We ran r²SCAN on BaAu2GeSe4 (space group I222) and found that its calculated band gap is 0.86 eV.